Within transition-state theory on rev-vdW-DF2//r2SCAN+rVV10, the etch step (*O)SiF3 + CF3(g) → *OCF3 + SiF3(g) (CF3• breaking the last Si-O back bond, from the O side; once the site has reacted with 1 HF) on a-SiO$_2$ with 4.1 F/nm² (four-coordinate silicon site, initial bond distances 1.56, 1.56 and 1.57 Å to fluorine and 1.60 Å to oxygen, 1.45 nm² cell) (remark: r2SCAN+rVV10 missed its lab check on barriers; one patch of a glass that a learned potential made; one site of one small amorphous model; semilocal DFT tends to lower or remove radicals' barriers; the surface is metastable, as it has a lower form) is found to have a log10 of the rate in s⁻¹ at which a free site reacts over the barrier with the gas at 1 Torr, 25 °C of -33.0, a log10 of the rate in s⁻¹ at which a free site reacts over the barrier with the gas at 1 Torr, 250 °C of -18.2 and a log10 of the rate in s⁻¹ at which a free site reacts over the barrier with the gas at 1 Torr, 600 °C of -10.1. Within transition-state theory on HSE06-D3(BJ)//r2SCAN+rVV10, the etch step (*Ge)(*GeF)GeF2 + HCl(g) → (*Ge)GeClF2 + *GeHF (HCl breaking the Ge-Ge chain bond; once the site has reacted with 1 F2) on F-terminated Ge(110) (one F per surface Ge atom) (1.36 nm² slab model) (remark: r2SCAN+rVV10 missed its lab check on barriers) is found to have a log base 10 of the number of barrier crossings per second per open site from the gas at 25 °C and 1 Torr of -17.2, a log base 10 of the number of barrier crossings per second per open site from the gas at 250 °C and 1 Torr of -8.4, a log base 10 of the number of barrier crossings per second per open site from the gas at 600 °C and 1 Torr of -3.5, a log base 10 of the per-second reaction rate constant of the adsorbed species at 25 °C of -12.5, a log base 10 of the per-second reaction rate constant of the adsorbed species at 250 °C of -1.7 and a log base 10 of the per-second reaction rate constant of the adsorbed species at 600 °C of 4.0. Within transition-state theory on r2SCAN+rVV10, the etch step (*Si)(*SiF)SiF2 + HCl(g) → (*Si)SiClF2 + *SiHF (HCl breaking the Si-Si chain bond; once the site has reacted with 1 F2) on F-terminated Si(110) (one F per surface Si atom) (1.25 nm² slab model) (remark: this method missed its lab check on barriers) is found to have a log base 10 of the number of barrier crossings per second per open site from the gas at 25 °C and 1 Torr of -20.2, a log base 10 of the number of barrier crossings per second per open site from the gas at 250 °C and 1 Torr of -10.4, a log base 10 of the number of barrier crossings per second per open site from the gas at 600 °C and 1 Torr of -5.1, a log base 10 of the per-second reaction rate constant of the adsorbed species at 25 °C of -14.9, a log base 10 of the per-second reaction rate constant of the adsorbed species at 250 °C of -3.6 and a log base 10 of the per-second reaction rate constant of the adsorbed species at 600 °C of 2.4.